Calculated properties

Formula; Symmetry; Case; Theory; Remark; Harmonic mean of the directional hole effective masses [m0]
YIn3AlN5; Imm2, No. 44; -; mBJ; -; 0.781
ScO2; C2/m, No. 12; (001)-plane biaxial strain: -2.4%; GGA-PBEsol; doubtful; 2.227